DFT results

formula	theory	result
Mg$_2$Si(111) on top of CuAlS$_2$(110)	r2SCAN+rVV10 with HSE06 band edges	E$_v$(Mg$_2$Si) - E$_v$(CuAlS$_2$) 1.10 eV; E$_c$(Mg$_2$Si) - E$_c$(CuAlS$_2$) -1.50 eV
Pnna BiNbO4(110) on F-43m BAs(110)	r2SCAN+rVV10	work of separation 1.90 J/m²; minimum interfacial distance 1.41 Å; interface dipole -1.06 eV